With HISS, we obtain for CsCl-type MnNi (+1.5% axial strain in the [111] direction) a total magnetic moment per atom of 2.50 Bohr magnetons per atom. With DFT (LDA), we obtain for AsGa$_{4}$PSb$_{2}$ (P-4m2) an E$_{form}$ of -0.20 eV atom⁻¹.